| crystal | symmetry | system | method | remark | result |
|---|---|---|---|---|---|
| t-HfO2 (100) slab in vacuum (P42/nmc, 8 cation layers) | - | planes indexed using lattice constants 3.6, 3.6, 5.2 Å, after adsorption of 1 HF on each face of the 37 Å² cell | PBEsol on r2SCAN+rVV10 geometries | not checked against measurements; it may have no barrier to the lower form; only metastable | γ_surf (mean of both faces, relative to the crystal and free HF at 0 K) 0.44 J m⁻²; energy above the monoclinic bulk (space group P21/c), with HF referenced to the free molecule at 0 K 260.1 meV per cation |
| a free-standing (100) film of 6 cation layers cut from polar orthorhombic (Pca21) ZrO2 | - | polar axis c, with 2 NH3 taken up on each face per 26 Å² cell | LDA on r2SCAN+rVV10 geometries | not checked against measurements | γ_surf (mean of both faces, relative to the crystal and free NH3 at 0 K) 0.21 J m⁻²; energy above the monoclinic bulk (space group P21/c), with NH3 referenced to the free molecule at 0 K 95.2 meV per cation; parent-crystal ΔE vs. bulk monoclinic (P21/c) 40.1 meV per cation; integral adsorption energy per NH3, starting from the uncovered film (negative for exothermic uptake) -1.230 eV |
| substrate-free Hf0.5Zr0.5O2 film 4 cation layers thick, cut parallel to the (100) plane of the antipolar Pbca crystal | - | hkl relative to a 10.0 Å × 5.2 Å × 5.1 Å cell, alternating Hf and Zr cation planes, unpassivated | HSE06 on r2SCAN+rVV10 geometries | not checked against measurements | γ_surf (mean of both faces) 1.84 J m⁻²; relative energy ΔE referenced to monoclinic P21/c bulk 815.5 meV per cation; parent-crystal ΔE vs. bulk monoclinic (P21/c) 55.4 meV per cation; abs. face-to-face vacuum-level offset 0.00 eV |
| RuAl (ruthenium monoaluminide) | Pm-3m | (110) face | rev-vdW-DF2 | not checked against measurements | γ_surf 2.47 J m⁻² |